Calculated properties

Formula  Case  Functional  Pb–Si distance to the 4 nearest Si neighbors [Å]  Radial force constant k_r between Pb and each of its 4 nearest Si neighbours [eV/Å²]
zinc-blende Ge0.5Si0.5  lead-for-germanium substitution, ordered model, neutral  HSE06  2.57  7.8